First-principles data

Ga₃O₃(AsO₄) [R3m] by HSE06 hybrid DFT -> computed lowest direct bandgap 4.75 eV
Na₂UTeO₇ [Ama2] by AMSET without the carriers' screening of phonons (r²SCAN's bands fitted to HSE06's, with spin-orbit coupling) -> relative contribution of polar optical phonons to electron scattering in the pure crystal at 900 K 63 %, AMSET n-type PF_best/PF_worst at 900 K and the optimal doping for the best axis 2.4, (S²σ)_max along the best-performing axis (n-type, T = 900 K, AMSET) 0.2 μW/(cm K²), σ (AMSET, ne = 10¹⁹ cm⁻³, T = 900 K) 0.00 S/cm, μe (n = 10¹⁹ cm⁻³, 900 K, AMSET) 0.0 cm² V⁻¹ s⁻¹
MgCo2O4 [Fd-3m] by HSE06 hybrid DFT -> computed lowest direct bandgap 4.17 eV
Mg3CdO4 [Pmn21] by r2SCAN meta-GGA -> largest eigenvalue of κ_lat (r2SCAN, phonon BTE, T = 300 K) 25.23 W m-1 K-1
CaBi₃O₇ [Pnma] by r²SCAN+rVV10 -> theoretical density 7.77 g/cc, E_compound − E_competing phases 116 meV atom⁻¹, cohesive energy per atom 4.19 eV per atom, DOS at the Fermi level 0.25 per eV per atom
Fe₅GeB₂ [I4/mcm] by r2SCAN meta-GGA -> highest magnetic moment on any atom 2.63 μ_B, μ0M 1.65 T, magnitude of the spin polarization at the Fermi level 44 %, energetic preference for ferromagnetism over the lowest-lying alternative ordering 23 meV per magnetic atom
Ta₂C(0001) surface [P3̄1m] by r2SCAN meta-GGA -> surface energy per unit area 3.69 J m-2
Ag₅Au₃S₄ [P1] by r2SCAN meta-GGA -> K0 30 GPa
Ga₄BiAs₃ [P4̄3m] by r²SCAN+rVV10, with independent particles -> film k at 193 nm 2.51, refractive index n of the film at 193 nm 1.18, thickness needed to block 193 nm light to OD 3 44 nm
In4SnS8 [R3m], temperature: 600, carriers: holes, doping: 19 by r2SCAN meta-GGA -> second-best-axis μp at 600 K computed with AMSET 1 cm² V⁻¹ s⁻¹, POP share of the total hole scattering rate at 600 K (pure crystal) 84 %, polar optical phonon scattering rate of holes in the pure crystal at 600 K 383.1 per ps, hole drift mobility μ computed using AMSET at a carrier density of 10¹⁹ cm⁻³ and 600 K 1 cm² V⁻¹ s⁻¹, σ (p = 10¹⁹ cm⁻³, 600 K, AMSET) 2 S/cm, peak thermoelectric power factor (PF) for holes along the most favorable axis calculated with AMSET at 600 K 7.8 μW/(cm K²)
ZnGaPS [Pmn21] by r2SCAN meta-GGA -> K0 82 GPa
NiFeNbO₄F₂ [Pm] by r²SCAN+U -> magnetic moment per atom 0.00 Bohr magnetons per atom
Mn₃Pd₅ [P4/mmm] by r2SCAN meta-GGA -> theoretical density 9.77 g/cc, E_compound − E_competing phases 24 meV atom⁻¹, cohesive energy per atom 4.23 eV per atom, DOS at the Fermi level 0.47 per eV per atom
orthorhombic ZnGeN₂ by phonons at Γ and the response to a field (r²SCAN) -> static relative permittivity supplied to AMSET 10.0, effective polar phonon frequency in energy units 79 meV
InWO₄ [P1̄] by r2SCAN meta-GGA -> cell volume per atom 11.9 Å³/atom
Ba₄Zr₃TiO₁₂ [P4/mmm] by G₀W₀@r²SCAN (remark: or more) -> maximum eigenvalue of the G0W0 electron effective mass tensor 50 mₑ